Computed values

formula  symmetry  case  method  remark  result
β-Si3N4(0001) with 6.0 NH2 and 6.0 NH per nm²  -  surface N atom (bonded to H and Si, and to Si of the adsorbate; donating an H bond to N; level with the adsorbate-free surface's top heavy atom) beside the adsorbed product of the step N-H* + SiMe3Cl → N-SiMe2Cl* + CH4, coverage 0.67 per nm²  r2SCAN on r2SCAN+rVV10 geometries  the product may have lower forms  ground-state q_Bader(N) -2.04 e; net Bader charge of the core-ionized nitrogen atom, core-hole charge included -1.60 e
wurtzite AlN  -  hydrogen interstitial defect paired with a boron dopant on an aluminum site, charge +1, atom: N with 1 B at 1.53 Å and 3 Al at 1.95 to 1.99 Å, 1.5 Å from the defect  DFT-r2SCAN  -  N Bader charge q (ground state) -2.33 e; N Bader charge variation ΔQ with respect to the perfect lattice 0.07 e
α-cristobalite SiO2(101) with 4.9 single silanols per nm²  -  N atom (in C6H16MoN3; bonded to H and Mo; accepting an H bond from O) of the adsorbed product of the step O-Mo(NtBu)2(NMe2)* → O-Mo(NtBu)(NMe2)(NH)* + Me2C=CH2 (earlier: Mo(NtBu)2(NMe2)2 binds at O-H and loses NMe2 as HNMe2), coverage 0.61 per nm²  r2SCAN on r2SCAN+rVV10 geometries  the product may have lower forms  ground-state q_Bader(N) -1.18 e; net Bader charge of the core-ionized nitrogen atom, core-hole charge included -1.13 e; screening electrons gained by the adsorbate with the core hole (Bader count, which overstates charge transfer) 0.19
wurtzite GaN  P6₃mc, #186  hydrogen interstitial defect paired with a fluorine dopant on a nitrogen site, charge +1, atom: N with 4 Ga at 1.91 to 1.97 Å, 3.3 Å from the defect  DFT-r2SCAN  -  N Bader charge q (ground state) -1.60 e; N Bader charge variation ΔQ with respect to the perfect lattice 0.01 e
BN  F-43m  interstitial H, charge +1  DFT-r2SCAN  -  average net Bader charge of 2 nitrogen atoms at a distance of 2.7 Å from the defect centre -2.19 e; B Bader charge (one atom, 2.7 Å from the defect center) 2.20 e; B Bader charge (one atom, 3.2 Å from the defect center) 2.19 e
OH-terminated m-HfO₂(001) (7.6 bridging OH nm⁻²)  -  N atom (in C8H25HfN4; bonded to 2 C and Hf; one of 2 alike) of reacted Hf(NMe2)4 (turned into C8H25HfN4 (with H from the slab, on Hf and O)), at a coverage of 0.95/nm²  r2SCAN on r2SCAN+rVV10 geometries  other products may be lower  ground-state q_Bader(N) -1.26 e; net Bader charge of the core-ionized nitrogen atom, core-hole charge included -1.19 e; screening electrons gained by the adsorbate with the core hole (Bader count, which overstates charge transfer) 0.17; initial-state ΔBE(N 1s) range across like atoms (max − min) 0.33 eV
uncovered (111) face of CoSi₂ with a terminal silicon–cobalt–silicon trilayer  -  N atom (in N2; bonded to N, and to Co of the surface) of reacted N2O (split into N2 (on Co) and O (on Si)), at a coverage of 0.91/nm²  r2SCAN on r2SCAN+rVV10 geometries  other products may be lower  ground-state q_Bader(N) -0.51 e; net Bader charge of the core-ionized nitrogen atom, core-hole charge included -0.80 e; screening electrons gained by the adsorbate with the core hole (Bader count, which overstates charge transfer) 0.92
(0001) surface of ruthenium with every fcc hollow occupied by one hydrogen atom  -  N atom (bonded to O, and to 3 Ru of the surface) of intact adsorbed NO, at a coverage of 0.99/nm²  r2SCAN on r2SCAN+rVV10 geometries  a bond of the surface opens  ground-state q_Bader(N) -0.09 e; net Bader charge of the core-ionized nitrogen atom, core-hole charge included -0.45 e; screening electrons gained by the adsorbate with the core hole (Bader count, which overstates charge transfer) 1.09